DFT results

Within DFT-r2SCAN, the (110) surface of NiPt8 [I4/mmm] (ending in 3 Pt over NiPt2) is found to have a surface energy σ of 2.0 J/m^2.
The (001) surface of RhVO4 [Cmcm] (ending in half a plane of Rh over O) was studied in DFT-r2SCAN, where its surface energy σ equals 1.3 J/m^2.
The (0 0 1) facet of Rh4Zn2AlSn [P4/mmm, #123] (terminated by half a layer of ZnSn, with 2 Rh beneath) was studied in DFT-r2SCAN, where its surface energy σ equals 2.1 J/m^2.
The (1 1 0) facet of CaMoO4 [I4_1/amd, #141] (terminated by 2 O, with CaMo beneath) was studied in DFT-r2SCAN, where its surface energy σ equals 0.6 J/m^2.